- S1 Sb2 Y3(10-10) surface in P-3m1, 7.2 Å thick: PBEsol DOS within ~0.2 eV of EF 0.741 states/eV per atom
- ErHCl in R-3m, sheet, 1 layer: rVV10+SOC DOS within ~0.2 eV of EF 2.473 states/eV per atom, largest atomic spin magnetic moment 2.416 μ_B, largest orbital moment magnitude on any atom 2.000 μ_B
- Mg4 Nb1 Rh5(110) surface in P4/mmm, 8.8 Å thick: PBEsol DOS within ~0.2 eV of EF 0.690 states/eV per atom
- Ag8 In2 Mg1(100) surface in C2/m, 21.5 Å thick: LDA DOS within ~0.2 eV of EF 0.303 states/eV per atom
- Ir1 Mg1 Ni1 Sc1(110) surface in F-43m, 6.6 Å thick: r2SCAN+rVV10 DOS within ~0.2 eV of EF 0.485 states/eV per atom
- C2 Hf1 Ta1(101) surface in P4/nmm, 9.0 Å thick: HSE06 DOS within ~0.2 eV of EF 0.149 states/eV per atom
- Co4 Cu1 Ga5(110) surface in P4/mmm, 4.0 Å thick: r²SCAN DOS within ~0.2 eV of EF 0.378 states/eV per atom, largest atomic spin magnetic moment 1.720 μ_B
- Ti3FeIr2 in P4/mmm, (101) surface, 14.0 Å film: HSE06 DOS within ~0.2 eV of EF 0.368 states/eV per atom
- Co2WSi2 in I4/mmm: PBEsol DOS within ~0.2 eV of EF 0.741 states/eV per atom, modulus of rigidity (Hill average) 88.98 GPa, Young's modulus E in the Hill approximation 238.0 GPa, single-crystal elastic constant C11 335.1 GPa, single-crystal elastic constant C12 211.1 GPa, single-crystal elastic constant C13 178.2 GPa
- L21 TiPd2Sn(110) surface, 6.8 Å thick: PBEsol DOS within ~0.2 eV of EF 0.981 states/eV per atom
- Al1 Mn5 Nb4 in P4/mmm: BEEF-vdW DOS within ~0.2 eV of EF 0.822 states/eV per atom, spin polarisation near the Fermi level -55.62 %, largest atomic spin magnetic moment 0.686 μ_B
- La6RhCo2 in P-31m, (11-20) surface, 13.9 Å film: AM05 DOS within ~0.2 eV of EF 1.029 states/eV per atom